Calculated properties

crystal & system & method & remark & result \\
\hline
bare Si(100), with buckled dimers (p(2×2)) & band of the N-C stretch of CH3 bonded to N (mixed with the C-C stretch of CH3 bonded to C; the lower in wavenumber of 2 such; 3 modes per cell) at the reacting site after the step Hf(NEtMe)4 → Hf(NEtMe)3* + NEtMe*, 1.2 nm² cell & PBEsol & not checked against measurements; the product may have lower forms & infrared intensity (per cell, field normal to the surface) 17 km/mol \\
a-SiO$_2$ with 4.1 surface OH sites per nm² & band of the wag of CH2 bonded to two C (one mode per cell) at the reacting site before the step O-H* + O-Si(nPr)Cl2* → (O)2Si(nPr)Cl* + HCl (earlier: Si(nPr)Cl3 binds at O-H and loses Cl as HCl), cell covering 1.5 square nanometres & PBEsol & not checked against measurements; one small patch, and a learned potential made the glass & infrared intensity (per cell, field normal to the surface) 0.1 km/mol \\
β-Si$_3$N$_4$(0001) with NH$_2$ and NH coverages of 6.0 and 6.0 nm⁻² & band of the N-H stretch of weakly hydrogen-bonded NH bonded to two Si (one mode per cell) at the reacting site after the step Ru(dmbd)(CO)3 → Ru(dmbd)(CO)2* + CO (dmbd = 2,3-dimethylbutadiene), cell covering 1.5 square nanometres & PBEsol & not checked against measurements; the product may have lower forms & infrared intensity (per cell, field normal to the surface) 5.4 km/mol \\
HfO$_2$($\bar{1}$11) (monoclinic, hydroxylated, terminal OH 2.3/nm², bridging OH 2.3/nm²) & band of the bend of OH bonded to two Hf (the 3rd highest in wavenumber of 4 such; one mode per cell) at the reacting site after the step O-H* + Si(nPr)Cl3 → O-Si(nPr)Cl2* + HCl, cell covering 1.3 square nanometres & PBEsol & not checked against measurements; the product may have lower forms; rough, from few k-points & infrared intensity (per cell, summed over both in-plane directions) 210 km/mol \\
a-InGaZnO$_4$ with 6.9 surface OH sites per nm² & band of the bend of OH bonded to Al and In (the lower in wavenumber of 2 such; 2 modes per cell) at the reacting site after the step O-H* + AlMe3 → O-AlMe2* + CH4, cell covering 1.2 square nanometres & PBEsol & not checked against measurements; one small patch, and a learned potential made the glass; the product may have lower forms; less sure, as it couples to atoms that were held & infrared intensity (per cell, field normal to the surface) 1.7 km/mol \\
Ge(100)-(2×1), with one H on each dimer atom & band of the antisymmetric deformation of CH3 bonded to C (mixed with the scissor of CH2 bonded to C and N; 5 modes per cell) at the reacting site after the step Ge-H* + Hf(NEtMe)4 → Ge-Hf(NEtMe)3* + HNEtMe, 1.3 nm² cell & rev-vdW-DF2 & not checked against measurements; the product may have lower forms & infrared intensity (per cell, field normal to the surface) 11 km/mol \\